Relaxed structures from a DFT study of Cu substituting for Al at the coincidence interface of Al3Sc(111) with Ru(0001)

They can include metastable forms and reference structures, such as a clean host or a free molecule. Learned potentials proposed many of the starting structures, and made any amorphous part.

A periodic cell (Al53CuRu52Sc18), relaxed in r2SCAN with the first 25 atoms held:
124
Lattice="8.6688 5.0049 0 -8.6688 5.0049 0 0 0 22.5399" pbc="T T T"
Ru -1.45 5.388 18.533
Ru 0.716 7.213 18.533
Ru -1.947 8.177 18.533
Ru -0.723 2.644 18.589
Ru -3.371 3.463 18.593
Ru 3.981 3.914 18.589
Ru -5.94 4.21 18.589
Ru 1.167 4.574 18.629
Ru 6.015 5.798 18.593
Ru -3.961 6.318 18.629
Ru 3.344 6.512 18.593
Ru 0.113 9.886 18.629
Ru 1.996 1.921 18.665
Al 3.461 2.65 20.705
Al -2.259 2.723 20.696
Al 0.632 2.825 20.705
Al 4.818 5.204 20.696
Al -6.774 5.293 20.705
Al 3.428 7.845 20.696
Al -0.73 5.262 20.84
Al -2.417 7.616 20.84
Al 0.465 7.9 20.84
Sc -3.724 5.145 20.895
Sc 7.648 5.263 20.895
Sc 2.064 5.365 20.895
Al 0.55 1.09 0.645
Al 2 3.579 0.642
Al -5.236 6.087 0.645
Al -3.778 3.564 0.673
Sc -0.882 3.567 0.661
Sc 4.862 3.584 0.659
Al -2.317 6.079 0.679
Al 0.551 6.112 0.683
Al 3.455 6.105 0.677
Al 6.308 6.094 0.677
Al -0.914 8.576 0.68
Sc 2.006 8.611 0.662
Al -0.898 1.923 3.042
Sc 1.993 1.913 3.017
Al -5.236 4.416 3.036
Al -2.331 4.411 3.045
Al 0.554 4.417 3.03
Al 3.442 4.417 3.035
Al 6.319 4.415 3.043
Al -3.788 6.925 3.025
Sc -0.895 6.919 3.037
Sc 4.884 6.924 3.039
Al 0.545 9.426 3.031
Al 1.999 6.934 3.053
Al 3.444 2.744 5.402
Al -2.374 2.765 5.449
Al 0.542 2.753 5.396
Al -6.675 5.237 5.405
Al -0.904 5.233 5.394
Sc 2 5.249 5.411
Al 4.887 5.239 5.396
Sc -3.792 5.258 5.38
Sc 7.767 5.259 5.412
Al -2.352 7.758 5.392
Al 0.563 7.756 5.39
Al 3.471 7.761 5.459
Al 0.521 1.086 7.769
Cu -3.813 3.551 7.76
Sc -0.889 3.613 7.765
Al 2.034 3.592 7.772
Sc 4.923 3.571 7.769
Al -5.191 5.97 7.786
Al -2.411 6.011 7.752
Al 0.562 6.056 7.75
Al 3.481 6.098 7.767
Al 6.311 6.159 7.771
Sc 1.943 8.543 7.77
Al -0.904 8.61 7.752
Sc -0.919 6.891 10.036
Sc 1.99 1.897 10.07
Al -2.597 4.514 10.129
Sc 4.867 6.888 10.135
Al -0.884 2.19 10.222
Al 3.656 4.236 10.232
Al -5.47 4.28 10.199
Al 0.556 4.402 10.246
Al 6.564 4.519 10.188
Al 1.96 6.665 10.189
Al 0.557 9.408 10.248
Al -3.808 6.885 10.257
Ru -1.167 1.045 12.333
Ru 3.53 2.364 12.341
Ru 0.842 3.029 12.335
Ru -1.766 3.779 12.348
Ru -4.335 4.625 12.315
Ru 2.824 5.1 12.335
Ru -7.059 5.371 12.333
Ru 0.244 5.819 12.314
Ru -2.42 6.504 12.323
Ru -0.503 8.456 12.319
Ru 5.471 4.262 12.37
Ru 2.285 7.748 12.371
Ru 4.886 6.928 12.561
Ru 1.994 1.921 14.45
Ru -0.668 2.641 14.437
Ru 3.948 3.865 14.446
Ru -5.962 4.265 14.441
Ru 1.301 4.589 14.43
Ru -8.634 4.988 14.428
Ru -1.328 5.368 14.411
Ru -4.015 6.191 14.43
Ru 0.672 7.326 14.414
Ru -2.025 8.082 14.413
Ru -3.313 3.497 14.482
Ru 6.013 5.736 14.489
Ru 3.293 6.545 14.491
Ru -1.069 1.112 16.521
Ru 3.534 2.33 16.523
Ru 0.87 3.05 16.521
Ru -1.772 3.834 16.516
Ru 5.533 4.231 16.519
Ru -4.437 4.677 16.523
Ru 2.824 4.982 16.523
Ru -7.088 5.39 16.522
Ru 0.195 5.755 16.47
Ru -2.453 6.57 16.471
Ru 4.887 6.93 16.514
Ru 2.225 7.715 16.518
Ru -0.424 8.457 16.471

A periodic cell (Al53CuRu52Sc18), relaxed in r2SCAN with the first 25 atoms held:
124
Lattice="8.6688 5.0049 0 -8.6688 5.0049 0 0 0 22.5399" pbc="T T T"
Ru -1.45 5.388 18.533
Ru 0.716 7.213 18.533
Ru -1.947 8.177 18.533
Ru -0.723 2.644 18.589
Ru -3.371 3.463 18.593
Ru 3.981 3.914 18.589
Ru -5.94 4.21 18.589
Ru 1.167 4.574 18.629
Ru 6.015 5.798 18.593
Ru -3.961 6.318 18.629
Ru 3.344 6.512 18.593
Ru 0.113 9.886 18.629
Ru 1.996 1.921 18.665
Al 3.461 2.65 20.705
Al -2.259 2.723 20.696
Al 0.632 2.825 20.705
Al 4.818 5.204 20.696
Al -6.774 5.293 20.705
Al 3.428 7.845 20.696
Al -0.73 5.262 20.84
Al -2.417 7.616 20.84
Al 0.465 7.9 20.84
Sc -3.724 5.145 20.895
Sc 7.648 5.263 20.895
Sc 2.064 5.365 20.895
Al 0.554 1.095 0.645
Al 2.004 3.585 0.644
Al -5.232 6.092 0.646
Al -3.773 3.572 0.675
Sc -0.879 3.574 0.664
Sc 4.866 3.589 0.659
Al -2.315 6.084 0.683
Al 0.551 6.12 0.682
Al 3.46 6.112 0.672
Al 6.312 6.101 0.675
Al -0.91 8.583 0.685
Sc 2.009 8.618 0.662
Al -0.889 1.927 3.035
Sc 1.998 1.927 3.019
Al -5.227 4.43 3.034
Al 0.555 4.426 3.037
Al 3.453 4.423 3.031
Al 6.327 4.422 3.043
Al -3.78 6.93 3.033
Sc -0.886 6.928 3.047
Al 2 6.943 3.047
Sc 4.889 6.931 3.032
Al 0.557 9.428 3.042
Al -2.321 4.425 3.056
Al -2.333 2.772 5.406
Al 0.55 2.779 5.408
Al 3.447 2.765 5.402
Al -6.675 5.255 5.397
Sc -3.782 5.266 5.412
Sc 2.015 5.255 5.386
Al 4.892 5.265 5.403
Sc 7.779 5.266 5.413
Al 0.559 7.734 5.443
Al -2.351 7.779 5.386
Al 3.434 7.761 5.406
Al -0.862 5.283 5.453
Al -2.314 6.103 7.749
Al 0.525 1.113 7.772
Al -3.819 3.602 7.772
Sc -0.925 3.623 7.776
Sc 4.931 3.602 7.766
Al 1.989 3.679 7.785
Al -5.219 6.085 7.767
Cu 0.599 6.092 7.788
Al 3.403 6.072 7.77
Al 6.343 6.124 7.768
Al -0.858 8.582 7.753
Sc 1.984 8.589 7.767
Sc 1.996 1.933 10.07
Al 1.966 6.682 10.14
Sc -0.894 6.927 10.067
Sc 4.878 6.938 10.102
Al -0.869 2.215 10.239
Al -5.482 4.313 10.23
Al 3.676 4.271 10.232
Al 0.583 4.429 10.214
Al -2.553 4.572 10.189
Al 6.567 4.553 10.185
Al -3.795 6.925 10.243
Al 0.552 9.443 10.239
Ru -1.17 1.042 12.334
Ru 3.534 2.359 12.336
Ru 0.838 3.036 12.33
Ru -4.336 4.616 12.339
Ru 2.813 5.094 12.335
Ru -7.06 5.37 12.333
Ru 0.244 5.808 12.303
Ru -2.432 6.497 12.319
Ru -0.497 8.465 12.318
Ru -1.773 3.766 12.375
Ru 5.48 4.244 12.367
Ru 2.273 7.74 12.357
Ru 4.883 6.923 12.552
Ru 1.992 1.919 14.446
Ru -0.663 2.637 14.444
Ru 3.948 3.862 14.441
Ru -5.969 4.258 14.44
Ru 1.297 4.585 14.43
Ru -8.634 4.986 14.431
Ru -1.328 5.369 14.413
Ru -4.018 6.191 14.433
Ru 0.669 7.321 14.409
Ru -2.023 8.077 14.414
Ru -3.32 3.483 14.487
Ru 6.008 5.734 14.484
Ru 3.292 6.545 14.484
Ru -1.072 1.109 16.521
Ru 3.532 2.328 16.522
Ru 0.872 3.049 16.523
Ru -1.773 3.833 16.516
Ru 5.534 4.229 16.518
Ru -4.439 4.675 16.522
Ru 2.824 4.982 16.52
Ru -7.088 5.39 16.522
Ru 0.195 5.754 16.47
Ru -2.454 6.57 16.471
Ru 4.884 6.924 16.515
Ru 2.223 7.713 16.516
Ru -0.423 8.454 16.47

A periodic cell (Al53CuRu52Sc18), relaxed in r2SCAN with the first 25 atoms held:
124
Lattice="8.6688 5.0049 0 -8.6688 5.0049 0 0 0 22.5399" pbc="T T T"
Ru -1.45 5.388 18.533
Ru 0.716 7.213 18.533
Ru -1.947 8.177 18.533
Ru -0.723 2.644 18.589
Ru -3.371 3.463 18.593
Ru 3.981 3.914 18.589
Ru -5.94 4.21 18.589
Ru 1.167 4.574 18.629
Ru 6.015 5.798 18.593
Ru -3.961 6.318 18.629
Ru 3.344 6.512 18.593
Ru 0.113 9.886 18.629
Ru 1.996 1.921 18.665
Al 3.461 2.65 20.705
Al -2.259 2.723 20.696
Al 0.632 2.825 20.705
Al 4.818 5.204 20.696
Al -6.774 5.293 20.705
Al 3.428 7.845 20.696
Al -0.73 5.262 20.84
Al -2.417 7.616 20.84
Al 0.465 7.9 20.84
Sc -3.724 5.145 20.895
Sc 7.648 5.263 20.895
Sc 2.064 5.365 20.895
Al 0.552 1.096 0.647
Al 2 3.586 0.647
Al -5.236 6.093 0.647
Al -3.778 3.569 0.672
Sc -0.881 3.574 0.66
Sc 4.862 3.589 0.663
Al -2.317 6.085 0.68
Al 0.549 6.12 0.68
Al 3.453 6.109 0.676
Al 6.307 6.099 0.674
Al -0.914 8.585 0.683
Sc 2.005 8.618 0.662
Al -0.894 1.93 3.035
Sc 1.997 1.923 3.028
Al -5.238 4.428 3.038
Al -2.329 4.421 3.037
Al 0.552 4.425 3.032
Al 3.444 4.42 3.045
Al 6.321 4.426 3.044
Al -3.789 6.935 3.036
Sc -0.897 6.932 3.037
Al 1.994 6.939 3.044
Sc 4.881 6.931 3.032
Al 0.554 9.438 3.042
Al -2.35 2.772 5.405
Al 0.534 2.776 5.393
Sc -3.782 5.259 5.378
Al -0.907 5.257 5.392
Sc 1.994 5.258 5.41
Al 4.884 5.261 5.4
Sc 7.774 5.277 5.412
Al -2.356 7.774 5.401
Al 0.559 7.776 5.392
Al 3.432 7.772 5.412
Al 3.439 2.728 5.457
Al -6.653 5.28 5.456
Cu -5.286 6.089 7.728
Al 0.554 6.064 7.749
Al 0.58 1.118 7.764
Sc -0.934 3.646 7.765
Al 2.04 3.569 7.765
Sc 4.935 3.632 7.772
Al -3.876 3.69 7.789
Al -2.473 6.098 7.766
Al 3.448 6.076 7.77
Al 6.348 6.155 7.769
Sc 1.947 8.546 7.775
Al -0.892 8.642 7.754
Sc -0.909 6.936 10.032
Sc 1.998 1.931 10.093
Sc 4.874 6.955 10.101
Al -0.875 2.205 10.224
Al -5.48 4.331 10.199
Al 3.675 4.277 10.226
Al 0.556 4.425 10.237
Al -2.547 4.574 10.202
Al 6.555 4.559 10.189
Al 1.966 6.679 10.192
Al -3.805 6.916 10.21
Al 0.544 9.451 10.241
Ru -1.163 1.043 12.331
Ru 3.544 2.356 12.327
Ru 0.835 3.033 12.33
Ru -4.339 4.619 12.326
Ru 2.816 5.091 12.335
Ru -7.056 5.366 12.334
Ru 0.237 5.817 12.313
Ru -2.427 6.5 12.311
Ru -0.499 8.456 12.317
Ru -1.769 3.761 12.376
Ru 5.481 4.247 12.373
Ru 2.289 7.745 12.374
Ru 4.886 6.919 12.552
Ru 1.997 1.92 14.444
Ru -0.661 2.635 14.445
Ru 3.948 3.86 14.443
Ru -5.964 4.262 14.444
Ru 1.299 4.585 14.429
Ru -8.634 4.984 14.429
Ru -1.33 5.369 14.412
Ru -4.014 6.191 14.43
Ru 0.673 7.323 14.413
Ru -2.021 8.076 14.413
Ru -3.319 3.485 14.485
Ru 6.013 5.734 14.485
Ru 3.295 6.542 14.486
Ru -1.069 1.108 16.522
Ru 3.535 2.328 16.522
Ru 0.873 3.048 16.522
Ru -1.773 3.832 16.516
Ru 5.534 4.229 16.517
Ru -4.437 4.676 16.523
Ru 2.824 4.98 16.522
Ru -7.088 5.39 16.522
Ru 0.195 5.753 16.47
Ru -2.454 6.569 16.471
Ru 4.886 6.924 16.515
Ru 2.225 7.712 16.517
Ru -0.422 8.454 16.471

A periodic cell (Al53CuRu52Sc18), relaxed in r2SCAN with the first 25 atoms held:
124
Lattice="8.6688 5.0049 0 -8.6688 5.0049 0 0 0 22.5399" pbc="T T T"
Ru -1.45 5.388 18.533
Ru 0.716 7.213 18.533
Ru -1.947 8.177 18.533
Ru -0.723 2.644 18.589
Ru -3.371 3.463 18.593
Ru 3.981 3.914 18.589
Ru -5.94 4.21 18.589
Ru 1.167 4.574 18.629
Ru 6.015 5.798 18.593
Ru -3.961 6.318 18.629
Ru 3.344 6.512 18.593
Ru 0.113 9.886 18.629
Ru 1.996 1.921 18.665
Al 3.461 2.65 20.705
Al -2.259 2.723 20.696
Al 0.632 2.825 20.705
Al 4.818 5.204 20.696
Al -6.774 5.293 20.705
Al 3.428 7.845 20.696
Al -0.73 5.262 20.84
Al -2.417 7.616 20.84
Al 0.465 7.9 20.84
Sc -3.724 5.145 20.895
Sc 7.648 5.263 20.895
Sc 2.064 5.365 20.895
Al 0.535 1.113 0.641
Al 1.982 3.601 0.644
Al -5.25 6.107 0.641
Al -3.796 3.584 0.675
Sc -0.9 3.59 0.659
Sc 4.843 3.605 0.658
Al -2.337 6.099 0.681
Al 0.532 6.134 0.677
Al 3.437 6.128 0.673
Al 6.291 6.114 0.668
Al -0.932 8.596 0.68
Sc 1.987 8.634 0.66
Sc 1.965 1.95 3.01
Al -0.924 1.956 3.03
Al -2.362 4.448 3.043
Al 6.289 4.448 3.038
Al -5.264 4.451 3.034
Al 0.521 4.452 3.029
Al 3.411 4.451 3.032
Al -3.816 6.956 3.029
Sc -0.924 6.958 3.035
Al 1.965 6.969 3.045
Sc 4.856 6.954 3.03
Al 0.521 9.46 3.029
Al -2.391 2.796 5.409
Al 0.504 2.804 5.392
Al 3.395 2.793 5.389
Al -6.721 5.289 5.397
Sc -3.83 5.299 5.41
Al -0.941 5.289 5.392
Sc 1.952 5.298 5.41
Al 4.845 5.302 5.402
Sc 7.731 5.309 5.4
Al -2.386 7.81 5.391
Al 0.512 7.808 5.401
Al 3.389 7.8 5.403
Sc 4.849 3.622 7.737
Al 0.486 1.163 7.76
Al -3.879 3.64 7.773
Sc -0.976 3.672 7.761
Al 1.96 3.657 7.769
Al -5.293 6.106 7.77
Al -2.412 6.148 7.767
Al 0.496 6.128 7.767
Al 3.401 6.112 7.774
Al 6.292 6.146 7.8
Sc 1.901 8.612 7.786
Al -0.969 8.712 7.788
Cu 6.403 4.641 9.97
Sc 1.948 1.992 10.085
Sc -0.963 7.035 10.086
Sc 4.789 7.013 10.125
Al -0.971 2.198 10.211
Al 3.692 4.337 10.215
Al 0.431 4.436 10.249
Al -2.61 4.627 10.21
Al 1.903 6.667 10.22
Al -3.809 7.009 10.246
Al -5.664 4.331 10.305
Al 0.262 9.66 10.264
Ru -1.141 1.026 12.334
Ru 3.541 2.35 12.337
Ru 0.841 3.038 12.335
Ru 5.529 4.209 12.325
Ru -4.339 4.592 12.332
Ru 2.837 5.082 12.344
Ru -7.069 5.363 12.338
Ru 0.255 5.815 12.32
Ru -2.436 6.481 12.318
Ru -1.764 3.758 12.359
Ru 2.306 7.724 12.396
Ru -0.449 8.437 12.357
Ru 4.906 6.901 12.55
Ru 2.003 1.914 14.443
Ru -0.658 2.633 14.441
Ru 3.977 3.858 14.425
Ru -5.961 4.256 14.45
Ru 1.31 4.577 14.431
Ru -1.322 5.359 14.414
Ru -4.014 6.178 14.43
Ru 0.689 7.308 14.432
Ru -2.013 8.071 14.406
Ru 0.04 9.983 14.442
Ru -3.312 3.476 14.483
Ru 6.025 5.712 14.475
Ru 3.314 6.535 14.493
Ru -1.069 1.107 16.52
Ru 3.541 2.329 16.517
Ru 0.877 3.045 16.523
Ru -1.77 3.829 16.515
Ru 5.542 4.223 16.517
Ru -4.433 4.67 16.524
Ru 2.834 4.973 16.52
Ru -7.082 5.388 16.525
Ru 0.2 5.745 16.475
Ru -2.45 6.565 16.468
Ru 4.898 6.917 16.514
Ru 2.235 7.71 16.521
Ru -0.419 8.448 16.474

A periodic cell (Al53CuRu52Sc18), relaxed in r2SCAN with the first 25 atoms held:
124
Lattice="8.6688 5.0049 0 -8.6688 5.0049 0 0 0 22.5399" pbc="T T T"
Ru -1.45 5.388 18.533
Ru 0.716 7.213 18.533
Ru -1.947 8.177 18.533
Ru -0.723 2.644 18.589
Ru -3.371 3.463 18.593
Ru 3.981 3.914 18.589
Ru -5.94 4.21 18.589
Ru 1.167 4.574 18.629
Ru 6.015 5.798 18.593
Ru -3.961 6.318 18.629
Ru 3.344 6.512 18.593
Ru 0.113 9.886 18.629
Ru 1.996 1.921 18.665
Al 3.461 2.65 20.705
Al -2.259 2.723 20.696
Al 0.632 2.825 20.705
Al 4.818 5.204 20.696
Al -6.774 5.293 20.705
Al 3.428 7.845 20.696
Al -0.73 5.262 20.84
Al -2.417 7.616 20.84
Al 0.465 7.9 20.84
Sc -3.724 5.145 20.895
Sc 7.648 5.263 20.895
Sc 2.064 5.365 20.895
Al 0.554 1.126 0.64
Al 2.003 3.614 0.645
Al -5.23 6.121 0.643
Al -3.775 3.599 0.677
Sc -0.879 3.604 0.66
Sc 4.865 3.62 0.657
Al -2.317 6.112 0.678
Al 0.552 6.148 0.676
Al 3.457 6.142 0.667
Al 6.312 6.129 0.671
Al -0.912 8.611 0.681
Sc 2.008 8.648 0.658
Al -0.89 1.979 3.033
Sc 1.997 1.975 3.015
Al -5.231 4.477 3.035
Al -2.328 4.47 3.043
Al 0.554 4.474 3.028
Al 3.447 4.473 3.029
Al 6.328 4.473 3.036
Al -3.782 6.978 3.027
Sc -0.89 6.978 3.03
Al 1.999 6.992 3.039
Sc 4.888 6.978 3.029
Al 0.555 9.485 3.03
Al -2.337 2.838 5.403
Al 0.551 2.839 5.403
Al 3.445 2.831 5.397
Al -6.673 5.328 5.399
Sc -3.786 5.334 5.409
Al -0.894 5.319 5.392
Sc 2.002 5.329 5.397
Al 4.893 5.338 5.397
Sc 7.779 5.341 5.411
Al -2.336 7.841 5.382
Al 0.566 7.84 5.389
Al 3.441 7.831 5.402
Sc 4.951 3.684 7.725
Al 0.568 6.162 7.745
Al 0.545 1.207 7.787
Al -3.819 3.684 7.77
Sc -0.916 3.724 7.779
Al 2.047 3.706 7.789
Al 3.46 6.138 7.779
Al -5.222 6.167 7.777
Al -2.36 6.187 7.759
Al 6.347 6.224 7.777
Al -0.875 8.716 7.759
Sc 1.975 8.656 7.771
Cu 3.509 4.51 9.93
Sc 2.041 2.027 10.124
Sc -0.88 7.013 10.059
Sc 4.877 7.071 10.124
Al -0.862 2.292 10.247
Al 0.644 4.48 10.241
Al -2.65 4.749 10.247
Al 6.501 4.668 10.163
Al 2.01 6.704 10.166
Al -5.561 4.352 10.292
Al -3.755 7.332 10.289
Al 0.473 9.585 10.253
Ru -1.158 1.028 12.307
Ru 0.834 3.032 12.337
Ru 5.471 4.186 12.345
Ru 2.831 5.036 12.318
Ru 0.244 5.806 12.319
Ru -2.447 6.479 12.313
Ru -0.472 8.447 12.329
Ru 3.55 2.309 12.377
Ru -1.791 3.743 12.354
Ru -4.345 4.576 12.372
Ru -7.055 5.355 12.351
Ru 2.284 7.709 12.38
Ru 4.886 6.877 12.547
Ru -0.675 2.627 14.443
Ru 3.945 3.853 14.435
Ru 1.307 4.582 14.423
Ru -1.331 5.351 14.407
Ru -4.015 6.168 14.444
Ru 0.67 7.309 14.418
Ru -2.016 8.066 14.41
Ru 0.029 9.982 14.435
Ru 1.989 1.907 14.454
Ru -3.315 3.459 14.491
Ru -5.972 4.237 14.456
Ru 6.021 5.712 14.475
Ru 3.291 6.516 14.481
Ru -1.072 1.103 16.521
Ru 3.535 2.323 16.522
Ru 0.868 3.047 16.519
Ru -1.774 3.825 16.517
Ru 5.535 4.221 16.512
Ru -4.437 4.662 16.526
Ru 2.824 4.971 16.523
Ru -7.091 5.382 16.525
Ru 0.195 5.744 16.471
Ru -2.45 6.561 16.47
Ru 4.886 6.908 16.512
Ru 2.226 7.699 16.519
Ru -0.423 8.448 16.474

A periodic cell (Al53CuRu52Sc18), relaxed in r2SCAN with the first 25 atoms held:
124
Lattice="8.6688 5.0049 0 -8.6688 5.0049 0 0 0 22.5399" pbc="T T T"
Ru -1.45 5.388 18.533
Ru 0.716 7.213 18.533
Ru -1.947 8.177 18.533
Ru -0.723 2.644 18.589
Ru -3.371 3.463 18.593
Ru 3.981 3.914 18.589
Ru -5.94 4.21 18.589
Ru 1.167 4.574 18.629
Ru 6.015 5.798 18.593
Ru -3.961 6.318 18.629
Ru 3.344 6.512 18.593
Ru 0.113 9.886 18.629
Ru 1.996 1.921 18.665
Al 3.461 2.65 20.705
Al -2.259 2.723 20.696
Al 0.632 2.825 20.705
Al 4.818 5.204 20.696
Al -6.774 5.293 20.705
Al 3.428 7.845 20.696
Al -0.73 5.262 20.84
Al -2.417 7.616 20.84
Al 0.465 7.9 20.84
Sc -3.724 5.145 20.895
Sc 7.648 5.263 20.895
Sc 2.064 5.365 20.895
Al 0.547 1.095 0.644
Al 1.994 3.584 0.644
Al -5.24 6.09 0.645
Al -3.783 3.568 0.671
Sc -0.888 3.572 0.66
Sc 4.856 3.588 0.66
Al -2.324 6.082 0.68
Al 0.543 6.116 0.68
Al 3.449 6.11 0.673
Al 6.302 6.097 0.672
Al -0.921 8.581 0.681
Sc 1.999 8.616 0.66
Al -0.903 1.927 3.034
Sc 1.986 1.922 3.018
Al -5.246 4.424 3.034
Al -2.343 4.42 3.041
Al 0.539 4.422 3.033
Al 3.431 4.424 3.034
Al 6.309 4.422 3.043
Al -3.798 6.93 3.034
Sc -0.908 6.928 3.037
Al 1.984 6.94 3.044
Sc 4.874 6.929 3.027
Al 0.539 9.432 3.033
Al -2.358 2.764 5.4
Al 0.534 2.764 5.401
Al 3.429 2.758 5.408
Al -6.691 5.255 5.403
Sc -3.807 5.257 5.405
Al -0.919 5.251 5.394
Sc 1.976 5.258 5.411
Al 4.872 5.261 5.396
Sc 7.76 5.266 5.414
Al -2.363 7.769 5.4
Al 0.542 7.767 5.394
Al 3.42 7.758 5.403
Al 0.514 1.11 7.782
Al -3.839 3.587 7.769
Sc -0.941 3.632 7.763
Al 2 3.607 7.779
Sc 4.912 3.608 7.757
Al -5.23 6.082 7.804
Al -2.423 6.094 7.797
Al 0.523 6.078 7.766
Al 3.43 6.059 7.769
Al 6.322 6.135 7.77
Al -0.904 8.624 7.769
Sc 1.958 8.561 7.77
Cu -3.863 6.803 10.037
Sc 1.98 1.925 10.111
Sc -0.96 6.93 10.087
Sc 4.834 6.912 10.112
Al -0.912 2.212 10.228
Al -5.503 4.311 10.249
Al 0.526 4.416 10.249
Al -2.678 4.628 10.209
Al 6.574 4.577 10.2
Al 1.938 6.662 10.197
Al 0.541 9.435 10.245
Al 3.785 4.131 10.3
Ru -1.154 1.049 12.338
Ru 3.58 2.326 12.332
Ru 0.837 3.034 12.337
Ru -1.762 3.782 12.344
Ru 2.829 5.088 12.317
Ru -7.054 5.357 12.338
Ru 0.253 5.817 12.315
Ru -2.473 6.513 12.316
Ru -0.494 8.464 12.325
Ru 5.502 4.24 12.382
Ru -4.344 4.626 12.355
Ru 2.293 7.733 12.373
Ru 4.896 6.922 12.554
Ru 2.007 1.92 14.433
Ru -0.668 2.645 14.442
Ru 3.945 3.854 14.434
Ru 1.307 4.588 14.426
Ru -8.63 4.989 14.433
Ru -1.334 5.378 14.398
Ru -4.011 6.195 14.447
Ru 0.679 7.325 14.416
Ru -2.014 8.072 14.42
Ru -3.309 3.485 14.485
Ru -5.967 4.253 14.451
Ru 6.015 5.739 14.488
Ru 3.301 6.535 14.485
Ru -1.068 1.113 16.521
Ru 3.534 2.331 16.523
Ru 0.875 3.049 16.518
Ru -1.77 3.837 16.515
Ru 5.533 4.229 16.515
Ru -4.436 4.672 16.523
Ru 2.828 4.979 16.521
Ru -7.086 5.393 16.522
Ru 0.195 5.753 16.468
Ru -2.45 6.569 16.475
Ru 4.886 6.925 16.516
Ru 2.228 7.708 16.518
Ru -0.419 8.456 16.473

A periodic cell (Al53CuRu52Sc18), relaxed in r2SCAN with the first 25 atoms held:
124
Lattice="8.6688 5.0049 0 -8.6688 5.0049 0 0 0 22.5399" pbc="T T T"
Ru -1.45 5.388 18.533
Ru 0.716 7.213 18.533
Ru -1.947 8.177 18.533
Ru -0.723 2.644 18.589
Ru -3.371 3.463 18.593
Ru 3.981 3.914 18.589
Ru -5.94 4.21 18.589
Ru 1.167 4.574 18.629
Ru 6.015 5.798 18.593
Ru -3.961 6.318 18.629
Ru 3.344 6.512 18.593
Ru 0.113 9.886 18.629
Ru 1.996 1.921 18.665
Al 3.461 2.65 20.705
Al -2.259 2.723 20.696
Al 0.632 2.825 20.705
Al 4.818 5.204 20.696
Al -6.774 5.293 20.705
Al 3.428 7.845 20.696
Al -0.73 5.262 20.84
Al -2.417 7.616 20.84
Al 0.465 7.9 20.84
Sc -3.724 5.145 20.895
Sc 7.648 5.263 20.895
Sc 2.064 5.365 20.895
Al 0.611 1.089 0.644
Al 2.066 3.578 0.641
Al -3.709 3.568 0.682
Sc -0.816 3.569 0.664
Sc 4.929 3.584 0.66
Al -5.168 6.087 0.657
Al -2.259 6.077 0.682
Al 0.611 6.116 0.687
Al 3.521 6.107 0.669
Al 6.376 6.095 0.696
Al -0.849 8.58 0.686
Sc 2.072 8.613 0.658
Sc 2.101 1.915 3.016
Al -5.117 4.422 3.044
Al 0.659 4.42 3.029
Al 3.554 4.416 3.028
Al -3.678 6.915 3.043
Sc -0.791 6.918 3.046
Al 2.109 6.939 3.045
Al 0.655 9.425 3.031
Al -0.791 1.928 3.056
Al -2.228 4.415 3.068
Al 6.429 4.413 3.051
Sc 4.995 6.927 3.056
Al 3.598 2.739 5.404
Al 0.69 2.757 5.379
Al -6.524 5.23 5.39
Sc 2.165 5.245 5.393
Sc 7.917 5.236 5.423
Al -0.749 5.257 5.426
Al 5.051 5.251 5.406
Al -2.199 7.744 5.415
Al 0.713 7.751 5.375
Al 3.613 7.754 5.441
Al -2.205 2.763 5.507
Sc -3.637 5.247 5.469
Al 0.711 1.102 7.7
Sc 5.075 3.603 7.731
Al 0.794 6.098 7.706
Al 3.731 6.133 7.75
Sc 2.139 8.57 7.735
Al 2.248 3.625 7.785
Sc -0.593 3.68 7.775
Al -5.101 6.044 7.799
Al 6.58 6.168 7.837
Al -0.715 8.584 7.842
Al -2.178 6.111 7.911
Sc -3.516 3.561 9.005
Sc 1.924 1.933 10.076
Cu 5.736 5.716 10.118
Al 1.154 4.567 10.247
Al -1.046 2.537 10.324
Al 3.916 3.953 10.327
Al 8.555 5.012 10.279
Al -3.978 6.237 10.324
Sc 0.525 7.287 10.254
Al -2.153 8.244 10.301
Al -5.964 4.245 10.433
Al -1.495 5.186 10.361
Al 3.336 6.676 10.353
Ru 3.505 2.325 12.336
Ru 0.808 3.074 12.337
Ru -4.43 4.603 12.347
Ru 2.781 5.024 12.295
Ru -7.17 5.385 12.345
Ru -2.462 6.577 12.314
Ru 4.884 6.954 12.342
Ru -1.185 1.114 12.361
Ru -1.869 3.813 12.409
Ru 5.5 4.274 12.396
Ru 0.139 5.714 12.361
Ru 2.185 7.705 12.404
Ru -0.521 8.505 12.354
Ru 1.963 1.928 14.431
Ru -0.7 2.667 14.446
Ru 3.942 3.859 14.428
Ru -6.01 4.256 14.439
Ru 1.283 4.588 14.439
Ru -1.393 5.381 14.448
Ru -4.038 6.182 14.422
Ru 3.313 6.527 14.435
Ru 0.631 7.298 14.435
Ru -2.042 8.097 14.442
Ru -3.389 3.466 14.473
Ru 8.66 5 14.45
Ru 5.963 5.779 14.466
Ru -1.098 1.122 16.518
Ru 3.519 2.329 16.519
Ru 0.856 3.052 16.522
Ru -1.813 3.83 16.514
Ru 5.521 4.252 16.518
Ru -4.457 4.671 16.523
Ru 2.818 4.99 16.512
Ru -7.106 5.392 16.52
Ru 0.176 5.744 16.485
Ru -2.48 6.581 16.486
Ru 4.863 6.926 16.511
Ru 2.22 7.692 16.504
Ru -0.431 8.456 16.486
